Computed values

DFT (r2SCAN) predicts that KBa₂SrTi₂Ta₂O₁₂ [P-4m2] has a total magnetic moment per atom of 0.00 μB/atom. optB86b-vdW gives (SF₃)(BF₄) [Pnma] a total magnetic moment per atom of 0.00 μB/atom.